DFT results

crystal  system  functional  remark  shortest bond from adsorbate Cu to surface Cu [Å]  shortest bond from adsorbate Cu to surface Al [Å]  shortest bond from adsorbate O to surface Al [Å]  shortest bond from adsorbate N to surface Al [Å]  longest C-C bond length within the adsorbate [Å]  longest C-O bond length within the adsorbate [Å]
Cu(dmap)2 adsorbed on Al-terminated θ-CuAl2(001) precovered with 16.4 H per nm²  1.83 nm² cell, dmap: 1-dimethylamino-2-propoxide  rev-vdW-DF2  the surface itself rearranges; a bond is so stretched that an adsorbate may be little more than its pieces; the layer rearranges into a higher form than its reference, and a lower one may exist; an adsorbed state may be short-lived; it may split as it lands; may include a further rebuilding of the surface  2.45  2.53  1.80  2.14  1.55  1.46